Computed values

[r2SCAN] Ni₅Al₃ [Cmmm, #65]: mean on site force constant (Ni) = 149 N/m, mean on site force constant (Al) = 163 N/m
[r2SCAN] Re₃As₇ [Im-3m, #229] (remark: without LO-TO splitting): top optical phonon = 273 cm⁻¹